Simulation summary

crystal  system  theory  remark  result
hydroxylated m-ZrO$_{2}$(-111) surface (4.5 bridging OH/nm²)  reaction MoCl5 → MoCl4* + Cl* at a full inhibitor layer of butylphosphonic acid (bound by BuPO3H2 + OH* → PC4H10O3* + H2O; 4.5 per nm²), less one molecule per cell,, surface cell area 1.33 nm², p = 10 Pa  transition-state theory on optB88-vdW//r2SCAN+rVV10  not checked against measurements; an unconfirmed saddle; the reference layer relaxed to a lower form; with estimated vibrations  base-10 logarithm of the unimolecular rate constant from the adsorbed state in s⁻¹ at 400 °C -0.7
amorphous SiO$_{2}$ with 4.1 OH/nm²  reaction O-[C4H12NSi]* + HfCp2Cl2 → O-Hf(C5H5)2Cl* + [C4H12NSi]Cl (HfCp2Cl2 = dichlorobis(cyclopentadienyl)hafnium) at a full inhibitor layer of bis(dimethylamino)dimethylsilane (bound by SiMe2(NMe2)2 + H* → SiC4H12N* + C2H7N; 2.1 per nm²), less one molecule per cell,, surface cell area 1.45 nm², p = 10 Pa  transition-state theory on rev-vdW-DF2//r2SCAN+rVV10  not checked against measurements; a spectator ligand has slipped on or left its metal; one patch of a glass that a learned potential made; the reference layer relaxed to a lower form; the slab has a lower form; with estimated vibrations  base-10 logarithm of the unimolecular rate constant from the adsorbed state in s⁻¹ at 250 °C -16.3
bare W(110)  reaction Mo(NtBu)2(NMe2)2 → Mo(NtBu)2(NMe2)* + NMe2* (Mo(NtBu)2(NMe2)2 = bis(tert-butylimido)bis(dimethylamido)molybdenum) at a full inhibitor layer of acetylacetone (enol) (bound by Hacac → C5H7O2* + ½ H2; 2.7 per nm²), 1.48 nm² cell, gas at 10 Pa  transition-state theory on rev-vdW-DF2//r2SCAN+rVV10  not checked against measurements; from a constrained structure, not a true saddle; with estimated vibrations  base-10 logarithm of the unimolecular rate constant from the adsorbed state in s⁻¹ at 250 °C -31.1
clean (0001) facet of Ru  reaction Hf(NEtMe)4 → Hf(NEtMe)3* + NEtMe* (Hf(NEtMe)4 = tetrakis(ethylmethylamido)hafnium) at a full inhibitor layer of butylphosphonic acid (bound by BuPO3H2 → PC4H10O3* + ½ H2; 5.7 per nm²), less one molecule per cell,, surface cell area 1.57 nm², p = 10 Pa  transition-state theory on optB88-vdW//r2SCAN+rVV10  not checked against measurements; a surface atom is drawn up, over an unknown barrier; from a constrained structure, not a true saddle; the reference layer relaxed to a lower form; with estimated vibrations  base-10 logarithm of the unimolecular rate constant from the adsorbed state in s⁻¹ at 250 °C -51.6
amorphous HfO$_{2}$ with 6.7 OH/nm²  reaction Hf(NMe2)4 → HfC8H24N4(H)* (in which the surface's O-H bond parts, with what it took from the surface in brackets; Hf(NMe2)4 = tetrakis(dimethylamido)hafnium) at a full inhibitor layer of (diethylamino)trimethylsilane (bound by SiMe3(NEt2) + H* → SiC3H9* + C4H11N; 2.5 per nm²), less one molecule per cell,, surface cell area 1.19 nm², p = 10 Pa  transition-state theory on optB88-vdW//r2SCAN+rVV10  not checked against measurements; one patch of a glass that a learned potential made; with estimated vibrations  base-10 logarithm of the unimolecular rate constant from the adsorbed state in s⁻¹ at 250 °C 6.1
amorphous Al$_{2}$O$_{3}$ with 7.2 OH/nm²  reaction Mo(NMe2)4 → Mo(NMe2)3* + NMe2* (with one of the surface's OH pulled off it and onto the Mo in the product's settled form, so that the unit has no bond to the surface; Mo(NMe2)4 = tetrakis(dimethylamido)molybdenum), surface cell area 1.11 nm², p = 10 Pa  transition-state theory on optB88-vdW//r2SCAN+rVV10  r2SCAN+rVV10 missed its lab check on sticking probabilities; a higher saddle may lie on the way; a lower, reacted state exists; a structure isn't fully relaxed; crowded by its periodic images; one patch of a glass that a learned potential made; other bonds change too; the slab has a lower form; with estimated vibrations  base-10 logarithm of the unimolecular rate constant from the adsorbed state in s⁻¹ at 250 °C -0.4
amorphous Si$_{3}$N$_{4}$ with 4.3 NH$_{2}$ and 4.3 NH per 100 Å² of surface  reaction N-H* + Ru(tmm)(CO)3 → N-Ru(CO)3(tmm·H)* (Ru(tmm)(CO)3 = tricarbonyl(trimethylenemethane)ruthenium) at a full inhibitor layer of butanoic acid (bound by nPrCOOH + NH2* → C4H7O2* + NH3; 4.3 per nm²), surface cell area 1.16 nm², p = 10 Pa  transition-state theory on ωB97M-V//r2SCAN+rVV10  not checked against measurements; from a constrained structure, not a true saddle; its edge-sharing tetrahedra may be unusually reactive; one patch of a glass that a learned potential made; the slab has a lower form; the true top may be higher; with estimated vibrations  base-10 logarithm of the unimolecular rate constant from the adsorbed state in s⁻¹ at 250 °C -10.6
clean (110) facet of Mo  reaction [C5H13O2Si]* + Ru(EtCp)2 → EtCp* + [C5H13O2Si]Ru(EtCp)* (Ru(EtCp)2 = bis(ethylcyclopentadienyl)ruthenium) at a full inhibitor layer of trimethoxy(propyl)silane (bound by Si(nPr)(OMe)3 → SiC5H13O2* + CH2O* + ½ H2; 2.0 per nm²), surface cell area 1.54 nm², p = 10 Pa  transition-state theory on rev-vdW-DF2//r2SCAN+rVV10  not checked against measurements; from a constrained structure, not a true saddle; with estimated vibrations  base-10 logarithm of the unimolecular rate constant from the adsorbed state in s⁻¹ at 250 °C -24.3
bare TiN(100)  reaction Ru(tmm)(CO)3 → Ru(tmm)(CO)2* + CO* (Ru(tmm)(CO)3 = tricarbonyl(trimethylenemethane)ruthenium) at a full inhibitor layer of ethanethiol (bound by EtSH → C2H5S* + ½ H2; 5.0 per nm²), 1.78 nm² cell, gas at 10 Pa  transition-state theory on optB88-vdW//r2SCAN+rVV10  not checked against measurements; a higher saddle may lie on the way; from a constrained structure, not a true saddle; its electronic state is in doubt; with estimated vibrations  base-10 logarithm of the unimolecular rate constant from the adsorbed state in s⁻¹ at 250 °C -5.8
H-terminated Si$_{0.5}$Ge$_{0.5}$(100)-(2×1) (one H per dimer atom)  reaction Ru(tmm)(CO)3 → Ru(tmm)(CO)2* + CO (Ru(tmm)(CO)3 = tricarbonyl(trimethylenemethane)ruthenium), surface cell area 1.22 nm², p = 10 Pa  transition-state theory on rev-vdW-DF2//r2SCAN+rVV10  this method missed its lab check on sticking probabilities; one random arrangement of the alloy; with estimated vibrations  base-10 logarithm of the unimolecular rate constant from the adsorbed state in s⁻¹ at 250 °C -5.3
bare (100) face of TiC  reaction BuSH → C4H9S* + H* (by C-H scission; BuSH = butanethiol), surface cell area 1.21 nm², p = 10 Pa  transition-state theory on rev-vdW-DF2//r2SCAN+rVV10  this method missed its lab check on sticking probabilities; with estimated vibrations  base-10 logarithm of the unimolecular rate constant from the adsorbed state in s⁻¹ at 250 °C 2.3
clean (111) facet of Pt  reaction Ru(tmm)(CO)3 → C7H5O3Ru* + H* (by C-H scission; Ru(tmm)(CO)3 = tricarbonyl(trimethylenemethane)ruthenium) at a full inhibitor layer of (dimethylamino)trimethylsilane (bound by SiMe3(NMe2) → SiC5H14N* + ½ H2; 1.8 per nm²), surface cell area 1.67 nm², p = 10 Pa  transition-state theory on optB88-vdW//r2SCAN+rVV10  not checked against measurements; the inhibitors move aside, over an unknown barrier; with estimated vibrations  base-10 logarithm of the unimolecular rate constant from the adsorbed state in s⁻¹ at 250 °C -4.2